Computed values

At the r2SCAN+U level, MnGe2O6 (C2/c) shows a hole mass (along b) of 4.7 m_e, a hole mass (at 5° from c) of 5.4 m_e and a hole mass (at 5° from the normal to the bc plane) of 10 m_e. According to r2SCAN+rVV10, K4NdAc3S8 (R-3m) has a hole mass (in the ab plane) of 1.8 m_e and a hole mass (along c) of 4.1 m_e. According to DFT-r2SCAN, Cs2CdCr4O14·2H2O (P-1) has a hole mass (at 6° from b) of 5.3 m_e, a hole mass (at 6° from [101]) of 8.9 m_e and a hole mass (at 13° from [10−1]) of 48 m_e. At the r2SCAN+U level, the silver cobalt platinum oxide AgCoPtO4 (Imma) shows a hole mass (along b) of 3.0 m_e and a hole mass (along a) of 6.6 m_e. According to DFT-r2SCAN, K3Ta3O12B2 (P-62m) has a hole mass (in the ab plane) of 12 m_e and a hole mass (along c) of 2.5 m_e. According to r2SCAN+U, the copper cobalt iridium oxide CuCoIrO6 (P31c) has a hole mass (in the ab plane) of 6.8 m_e and a hole mass (along c) of 4.9 m_e. According to r2SCAN+rVV10, MgH10As4O16 (P-1) has a hole mass (at 3° from a) of 5.1 m_e, a hole mass (at 10° from b) of 9.7 m_e and a hole mass (at 9° from the normal to the ab plane) of 38 m_e. At the r2SCAN+rVV10 level, the copper zinc bromide CuZnBr3 (C2/m) shows a hole mass (along b) of 0.96 m_e and a hole mass (at 7° from the normal to the bc plane) of 24 m_e. According to DFT-r2SCAN, BaSrNF (R3m) has a hole mass (in the ab plane) of 8.2 m_e. At the r2SCAN+rVV10 level, C19H16N2O (P-1) shows a hole mass (at 2° from c) of 2.4 m_e and a hole mass (at 18° from [110]) of 19 m_e. At the DFT-r2SCAN level, Li3RhO4 (C2/m) shows a hole mass (along b) of 0.97 m_e, a hole mass (along a) of 5.5 m_e and a hole mass (normal to the ab plane) of 43 m_e. At the r2SCAN+rVV10 level, the lanthanum mercury sulfide La2HgS4 (C2/m) shows a hole mass (at 6° from a) of 1.4 m_e, a hole mass (along b) of 2.4 m_e and a hole mass (at 6° from the normal to the ab plane) of 4.8 m_e. At the r2SCAN+rVV10 level, AgIBr2 (C2/m) shows a hole mass (along b) of 0.48 m_e, a hole mass (along c) of 0.97 m_e and a hole mass (along a) of 39 m_e. At the DFT-r2SCAN level, Sr(N3)Br (P21/m) shows a hole mass (along a) of 1.1 m_e, a hole mass (along b) of 1.5 m_e and a hole mass (normal to the ab plane) of 30 m_e. At the r2SCAN+rVV10 level, BaIn2Se2S2 (Cccm) shows a hole mass (along c) of 0.45 m_e, a hole mass (along a) of 1.6 m_e and a hole mass (along b) of 4.5 m_e. At the r2SCAN+rVV10 level, Na2BiInCl6 (R3) shows a hole mass (in the ab plane) of 5.2 m_e and a hole mass (along c) of 5.2 m_e.